First-principles data

At the r2SCAN+rVV10 with HSE06 band edges level, the V_Al defect in K3AlP2 (No. 2) (site 2i at 0.35 0.22 0.57) (remark: further charges may be stable) shows a zero phonon line (electron capture at charge 0) of 0.82 eV and a relaxation energy (electron capture at charge 0) of 1.19 eV.

According to r2SCAN+rVV10 with HSE06 band edges, Sb on Te's site in wurtzite MgTe (P63mc) has a zero phonon line (electron capture at charge 0) of 2.20 eV, a relaxation energy (electron capture at charge 0) of 0.40 eV, a mean phonon energy (electron capture at charge 0) of 27 meV, a lower bound on the Huang Rhys factor (electron capture at charge 0) of 14.5, a classical barrier to nonradiative capture (electron capture at charge 0) of 2.05 eV and an emission peak if radiative (electron capture at charge 0) of 1.81 eV.

According to r2SCAN+rVV10 with HSE06 band edges, V on Na's site in antifluorite Na2Se (Fm-3m) has a zero phonon line (electron capture at charge +2) of 1.92 eV, a relaxation energy (electron capture at charge +2) of 0.72 eV, a mean phonon energy (electron capture at charge +2) of 15 meV, a lower bound on the Huang Rhys factor (electron capture at charge +2) of 47.6, a classical barrier to nonradiative capture (electron capture at charge +2) of 0.50 eV and an emission peak if radiative (electron capture at charge +2) of 1.20 eV.

According to r2SCAN with HSE06 band edges, the V_Zn defect in KZn2(BO3)Cl2 (No. 155) (remark: further charges may be stable) has a zero phonon line (electron capture at charge -1) of 2.90 eV, a relaxation energy (electron capture at charge -1) of 1.91 eV, a mean phonon energy (electron capture at charge -1) of 51 meV, a classical barrier to nonradiative capture (electron capture at charge -1) of 0.13 eV, an emission peak if radiative (electron capture at charge -1) of 0.98 eV and an emission width at 300 K (electron capture at charge -1) of 0.84 eV.